DFT results

tetragonal BaTiO3 [P4mm, No. 99], ε_biax = -1.5% in the (100) plane by rigid-ion Morse (force field) (remark: doubtful) → energy relative to the unstrained structure 3.944 meV atom⁻¹, half-trace of the in-plane stress tensor (compression negative) -3.370 GPa